First-principles data

According to a mean-field microkinetic model on optB88-vdW//rev-vdW-DF2 (worse than guessing on published processes), AB-type thermal ALD of Mo on Mo(110) (A = Mo(CH2CHCH2)Cp(CO)2, B = H2O) (doses: 10 Pa for 2 s then 100 Pa for 10 s, with 5 s purges) (remark: this model missed its lab check; the precursor already loosens a ligand as it lands; the model has no sink for the precursor's carbon, so any that stays limits growth; saturation is unsure, as dense layers rebuild the surface; no growth of Mo, with solid C favoured; that may be false, as this functional puts deposition too far uphill) has a net number of Mo atoms deposited per unit area per cycle at 100 °C of 0.00 atoms/nm², a net number of Mo atoms deposited per unit area per cycle at 200 °C of 0.00 atoms/nm² and a net number of Mo atoms deposited per unit area per cycle at 300 °C of 0.00 atoms/nm².